DFT results

With optB88-vdW//r2SCAN+rVV10, we obtain for tetrakis(dimethylamido)hafnium adsorbed on a full inhibitor layer of trimethylamine (bound by NMe3 → C3H8N* + ½ H2; 3.4 per nm²), less one molecule per cell, on clean tungsten (110) surface (surface cell area 1.48 nm²) (remark: not checked against measurements) an adsorption energy of the intact molecule, negative when bound of -1.01 eV.
Calculations on an extra Mo atom in organosilicate glass (SiCOH) with one methyl group to three Si (charge +1, mean over cells) with PBEsol on r2SCAN geometries (remark: not checked against measurements; the glass is a bond-switching model) yield a migration barrier over 10 Å from the lowest-energy site of 0.74 eV.
With rev-vdW-DF2, we obtain for NH2 adsorbed on bare Al(111) (coverage 0.91 per nm², intact) (remark: the same calculation in r2SCAN+rVV10 missed its lab check) an adsorption energy (negative if bound) of -3.24 eV.
Calculations on a proton bound to O at the 180° domain wall on (100) in tetragonal PbTiO3 (with a and b clamped to SrTiO3, charge +1, defect at (0, 0.5, 0.5) of the non-polar parent's cell, one defect per 65 Å² of wall, wall moving held flat) with r2SCAN+rVV10 (remark: not checked against measurements; uncorrected for its images' field, which can attract the wall) yield an activation energy of the single wall step that crosses the defect, taken in the easier direction of 0.262 eV, an Eb (wall step through the defect, harder direction) of 0.425 eV, an overall activation energy for the domain wall to cross the defect, easier direction of 0.524 eV and a largest overall uphill energy for the domain wall to get past the defect, harder of the two directions of 0.527 eV.
Calculations on H2S on the bare Ge(111) (2×2) adatom–rest-atom surface (molecularly adsorbed at 0.60 per nm²) with r2SCAN+rVV10 (remark: at best metastable, as a reacted form is lower in r2SCAN+rVV10) yield a net atoms-in-molecules (Bader) charge on the adsorbate of 0.00 e and a vacuum level shift ΔE_vac due to adsorption of -0.02 eV.
With r2SCAN+rVV10, we obtain for the band of the antisymmetric N-H stretch of NH2 bonded to Si (one mode per cell) at the reacting site before the step N-MoF5* + N2H4 → N-MoF4(NHNH2)* + HF (earlier: MoF6 binds at N-H and loses F as HF; one surface proton had also moved) on β-Si3N4(0001) surface terminated with 6.0 NH2 and 6.0 NH per nm² (1.5 nm² surface cell) an average length of the stretching bonds of 1.012 Å and a longitudinal interatomic force constant (Cartesian IFC) of the bond of 41.8 eV/Å².
With RPBE//rev-vdW-DF2, we obtain for the reaction NH3* + F* → NH2* + HF* on the Mo(111) surface (remark: not checked against measurements) a ΔE_rxn (species adsorbed separately) of 1.00 eV.
With r2SCAN, we obtain for the (11-23) twin boundary in WC-type WC (remark: not checked against measurements) a work of separation of 4.98 J m-2.
With r2SCAN, we obtain for silver at the Σ5 (310)[001] symmetric tilt grain boundary in fcc copper (one impurity atom per 0.81 nm²) (remark: not checked against measurements) an energy change on moving the solute from a substitutional site in bulk Cu to the free-surface site where cleavage leaves it of -0.70 eV.
With r2SCAN+rVV10//rev-vdW-DF2, we obtain for gaseous Ta4Cl16F4 in the saturated vapor over solid Ta4Cl16F4 (molecular crystal, SG I-4, 1 f.u./primitive cell) (remark: the same calculation in rev-vdW-DF2 missed its lab check on differences between like compounds; melting and decomposition are ignored) a mole fraction at the temperature giving a vapor pressure of 1 Torr of 0.00086.
Calculations on B substituting for Ge in α-quartz germanium(IV) oxide (charge +1, spin 1, about C1 symmetry, nucleus: Ge with 4 O at 1.73 to 1.81 Å, 3.35 Å from the atom with the most spin) with PBEsol on HSE06 geometries (remark: a lower, rearranged state exists; the isotropic part lacks core polarization) yield an isotropic ⁷³Ge hyperfine constant of 4.69 MHz and an anisotropic ⁷³Ge hyperfine coupling constant b (A∥ = a + 2b) of -0.04 MHz.
Calculations on gaseous SiH3OO⁺ (cation of: silylperoxyl radical) with ωB97M-V//ωB97X-D3(BJ) (remark: the ion is at best metastable) yield a spin multiplicity of the lowest electronic state of 3.
With ωB97M-V//ωB97X-D3(BJ), we obtain for the gas-phase dissociation Ru(acac)(cod)⁻ → Ru(cod) + acac⁻ (acac: acetylacetonato, cod: 1,5-cyclooctadiene) (remark: not checked against measurements) an energy change on dissociation at 0 K of 2.62 eV.
Calculations on a H interstitial defect complexed with substitutional Pt in diamond cubic elemental silicon (charge -1, atom: Si with 3 Si at 2.32 to 2.34 Å and 1 Pt at 2.36 Å, 2.4 Å from the defect) with r2SCAN ΔSCF (remark: such values missed their lab check; the ground state's spin is unsure; one k-point can split like atoms by about 0.3 eV; the frozen core may make Si's shifts 10 to 20% too large) yield a Si 2p binding energy shift with respect to the pristine bulk of -0.79 eV, an initial-state contribution to the Si 2p core-level shift relative to the perfect crystal of -0.72 eV and a core-hole screening component of the silicon 2p XPS chemical shift vs. the defect-free crystal of -0.07 eV.
With B2GP-PLYP-D3(BJ)//ωB97X-D3(BJ), we obtain for the gas-phase ion-pair formation e⁻ + C2N2 → NCC⁻ + N⁺ + e⁻ (parent molecule: cyanogen) (remark: not checked against measurements) a thermodynamic threshold (T = 0 K) of 20.47 eV.
With HSE06, we obtain for hydrogen interstitial near the heterointerface of an amorphous HfO2 film on amorphous Al2O3 (z = 0.8 Å into a-Al2O3 (z = 0 at interface 2), nearest bonded atoms 1 O at q = +1 and 2 Hf at q = -1) (remark: one site in one model; a metastable level; the H stays a proton, with its electrons on the stack's own atoms; not converged with the cell's size; a charge may be bound only by the small cell; this method missed its lab check) a 0/-1 CTL referenced to the VBM of amorphous HfO2 of 1.78 eV, an E_CBM(a-HfO2) − ε(0/-1) of 3.77 eV, a 0/-1 CTL referenced to the VBM of amorphous Al2O3 of 1.57 eV and an E_CBM(a-Al2O3) − ε(0/-1) of 3.87 eV.